DFT results

formula & space group & functional & result & lab value \\
\hline
orthorhombic Mg$_5$TiAu$_6$ & Immm & r²SCAN & site moments (Ti) 0.33 μB & - \\
monoclinic K$_2$Na$_2$NpO$_4$ & C2/m & r2SCAN+U & site moments (Np) 2.60 μB & - \\
orthorhombic MnPd$_3$Ge$_2$ & Pnma & r²SCAN & site moments (Mn) 3.97 μB & - \\
hexagonal Ti$_5$CoSn$_3$ & P6$_3$/mcm & r²SCAN & site moments (Co) 1.68 μB; site moments (Sn) 0.04 μB & - \\
monoclinic Ba$_2$CuRhO$_6$ & C2/m & r²SCAN & site moments (Cu) 0.85 μB & - \\
triclinic Li$_2$InVF$_6$ & P1 & r2SCAN+U & site moments (V) 1.50 μB & - \\
UCu$_2$Tl$_2$S$_4$ & C2/m, no. 12 & r²SCAN & site moments (U) 1.93 μB & - \\
Ti3Fe2In & P4/mmm & r²SCAN & site moments (Fe) 1.97 μB; site moments (In) 0.04 μB & - \\
tetragonal Sr$_2$MnPt$_3$As$_4$ & P-4m2 & r²SCAN & site moments (Mn) 4.03 μB & - \\
monoclinic Y$_2$Nb$_4$Al$_3$C$_3$ & C2/c & r²SCAN & site moments (Y) 0.04 μB & - \\
MnAm6Si2S14 & P3 & r²SCAN & site moments (Mn) 3.76 μB & - \\
Fe5Zn2Al & I4/mmm & r²SCAN & site moments (Zn) -0.08 μB; site moments (Al) -0.15 μB & - \\
trigonal Pa$_2$AsN$_2$ & P-3m1 & r²SCAN & site moments (Pa) 0.26 μB & - \\
tetragonal YbFe$_2$Si$_2$ & I4/mmm & r²SCAN & site moments (Yb) -0.38 μB; site moments (Fe) 2.46 μB; site moments (Si) -0.08 μB & ordered moment = 2 μB (for Yb, Mössbauer) \\
K3Cu2RhF9 & C2/m & r2SCAN+U & site moments (Cu) 0.46 μB; site moments (Rh) -0.09 μB & - \\
rhombohedral ScNb$_3$Fe$_8$ & R3m & r²SCAN & site moments (Sc) -0.49 μB & - \\